Zr$_{5}$Bi$_{3}$ [P6$_{3}$/mcm, no. 193], face: (0 0 1) by r2SCAN+rVV10, with faces that a learned potential relaxed and DFT didn't → nanoparticle formation energy ΔE$_{f}$ at a size of 5 nm, using slab models relaxed only with a machine-learned interatomic potential -0.213 eV/atom
Ti$_{7}$Pt$_{8}$AlSi$_{8}$ [F-43m, no. 216] by r2SCAN, with faces that a learned potential relaxed and DFT didn't → nanoparticle formation energy ΔE$_{f}$ at a size of 5 nm, using slab models relaxed only with a machine-learned interatomic potential -0.707 eV/atom
CsCuTeS$_{7}$ [P2$_{1}$, no. 4] by r2SCAN+rVV10, with faces that a learned potential relaxed and DFT didn't → nanoparticle formation energy ΔE$_{f}$ at a size of 5 nm, using slab models relaxed only with a machine-learned interatomic potential -0.230 eV/atom
NaRhBi [I4/mmm], face: (0 0 1) by r2SCAN+rVV10, with faces that a learned potential relaxed and DFT didn't → nanoparticle formation energy ΔE$_{f}$ at a size of 5 nm, using slab models relaxed only with a machine-learned interatomic potential -0.113 eV/atom
hexagonal BiPO4 [P3121] by r2SCAN, with faces that a learned potential relaxed and DFT didn't → nanoparticle formation energy ΔE$_{f}$ at a size of 5 nm, using slab models relaxed only with a machine-learned interatomic potential -1.993 eV/atom
NaSiB$_{3}$ [R-3m, no. 166] by r2SCAN+rVV10, with faces that a learned potential relaxed and DFT didn't → nanoparticle formation energy ΔE$_{f}$ at a size of 5 nm, using slab models relaxed only with a machine-learned interatomic potential 0.010 eV/atom
LaCu$_{2}$In [Fm-3m, no. 225], face: (1 0 0) by r2SCAN, with faces that a learned potential relaxed and DFT didn't → nanoparticle formation energy ΔE$_{f}$ at a size of 5 nm, using slab models relaxed only with a machine-learned interatomic potential -0.094 eV/atom
Pd$_{22}$Se$_{3}$ [C222, no. 21] by r2SCAN, with faces that a learned potential relaxed and DFT didn't → nanoparticle formation energy ΔE$_{f}$ at a size of 5 nm, using slab models relaxed only with a machine-learned interatomic potential 0.078 eV/atom
CsCuSnS$_{3}$ [P222$_{1}$, no. 17] by r2SCAN+rVV10, with faces that a learned potential relaxed and DFT didn't → nanoparticle formation energy ΔE$_{f}$ at a size of 5 nm, using slab models relaxed only with a machine-learned interatomic potential -0.672 eV/atom
Ti4C3Bi [P63/mmc] by r2SCAN, with faces that a learned potential relaxed and DFT didn't → nanoparticle formation energy ΔE$_{f}$ at a size of 5 nm, using slab models relaxed only with a machine-learned interatomic potential -0.628 eV/atom
La5Ni3Ga2Si3BrF [R3m] by r2SCAN+rVV10, with faces that a learned potential relaxed and DFT didn't → nanoparticle formation energy ΔE$_{f}$ at a size of 5 nm, using slab models relaxed only with a machine-learned interatomic potential -1.052 eV/atom
α-quartz SiO$_{2}$ [P3$_{2}$21, no. 154], face: (0 0 1) by r2SCAN+rVV10, with faces that a learned potential relaxed and DFT didn't → nanoparticle formation energy ΔE$_{f}$ at a size of 5 nm, using slab models relaxed only with a machine-learned interatomic potential -2.902 eV/atom
CsRbZn$_{8}$Sb$_{2}$Te$_{6}$O$_{32}$ [P-1, no. 2] by r2SCAN, with faces that a learned potential relaxed and DFT didn't → nanoparticle formation energy ΔE$_{f}$ at a size of 5 nm, using slab models relaxed only with a machine-learned interatomic potential -1.299 eV/atom
Zn$_{2}$Rh$_{3}$O$_{8}$ [R-3m, no. 166] by r2SCAN, with faces that a learned potential relaxed and DFT didn't → nanoparticle formation energy ΔE$_{f}$ at a size of 5 nm, using slab models relaxed only with a machine-learned interatomic potential -0.963 eV/atom
pyrochlore Lu$_{2}$Ge$_{2}$O$_{7}$ by r2SCAN, with faces that a learned potential relaxed and DFT didn't → nanoparticle formation energy ΔE$_{f}$ at a size of 5 nm, using slab models relaxed only with a machine-learned interatomic potential -2.658 eV/atom
ZrGeO4 [I41/a] by r2SCAN, with faces that a learned potential relaxed and DFT didn't → nanoparticle formation energy ΔE$_{f}$ at a size of 5 nm, using slab models relaxed only with a machine-learned interatomic potential -2.662 eV/atom
Ca$_{3}$C$_{18}$F$_{2}$ [P-62m, no. 189] by r2SCAN+rVV10, with faces that a learned potential relaxed and DFT didn't → nanoparticle formation energy ΔE$_{f}$ at a size of 5 nm, using slab models relaxed only with a machine-learned interatomic potential -0.466 eV/atom
Ta$_{19}$Nb$_{4}$Pb$_{2}$ [P4/mmm, no. 123] by r2SCAN, with faces that a learned potential relaxed and DFT didn't → nanoparticle formation energy ΔE$_{f}$ at a size of 5 nm, using slab models relaxed only with a machine-learned interatomic potential 0.267 eV/atom
Y$_{3}$O$_{4}$F [R-3m, no. 166] by r2SCAN, with faces that a learned potential relaxed and DFT didn't → nanoparticle formation energy ΔE$_{f}$ at a size of 5 nm, using slab models relaxed only with a machine-learned interatomic potential -3.852 eV/atom
Ba3SiO5 [I4/mcm], face: (0 0 1) by r2SCAN+rVV10, with faces that a learned potential relaxed and DFT didn't → nanoparticle formation energy ΔE$_{f}$ at a size of 5 nm, using slab models relaxed only with a machine-learned interatomic potential -3.107 eV/atom
Cu$_{2}$MgSiSe$_{4}$ [I-42m, no. 121] by PBEsol, with faces that a learned potential relaxed and DFT didn't → nanoparticle formation energy ΔE$_{f}$ at a size of 5 nm, using slab models relaxed only with a machine-learned interatomic potential -0.416 eV/atom
Fe$_{3}$Hg [P4$_{2}$/mcm, no. 132] by r2SCAN, with faces that a learned potential relaxed and DFT didn't → nanoparticle formation energy ΔE$_{f}$ at a size of 5 nm, using slab models relaxed only with a machine-learned interatomic potential 0.391 eV/atom
Sc2CI [P63/mmc], face: (0 0 1) by r2SCAN, with faces that a learned potential relaxed and DFT didn't → nanoparticle formation energy ΔE$_{f}$ at a size of 5 nm, using slab models relaxed only with a machine-learned interatomic potential -0.762 eV/atom
Mo$_{5}$O$_{12}$ [Ia-3d, no. 230] by r2SCAN+U, with faces that a learned potential relaxed and DFT didn't → nanoparticle formation energy ΔE$_{f}$ at a size of 5 nm, using slab models relaxed only with a machine-learned interatomic potential -1.827 eV/atom